First-principles data

otherwise H-passivated Si(001)-2×1 surface, reaction SiH3CH3(g) → SiH3* + CH3* (dissociative adsorption; SiH3 goes to the Ge atom and CH3 to the Si atom) at the two atoms of one dimer (bare Si and bare Ge), 2.36 nm² surface cell by transition-state theory on HSE06-D3(BJ)//r2SCAN+rVV10 (remark: r2SCAN+rVV10 missed its lab check on barriers) -> lg(r/s⁻¹) per free surface site, gas → TS, 1 Torr, 400 °C -4.3, lg(r/s⁻¹) per free surface site, gas → TS, 1 Torr, 600 °C -3.0, lg(r/s⁻¹) per free surface site, gas → TS, 1 Torr, 800 °C -2.0, lg(r/s⁻¹) per free surface site, gas → TS, 1 Torr, 1000 °C -1.4, common logarithm of the rate constant in s⁻¹ for the adsorbed reactant to cross the barrier at 400 °C 1.9, common logarithm of the rate constant in s⁻¹ for the adsorbed reactant to cross the barrier at 600 °C 4.2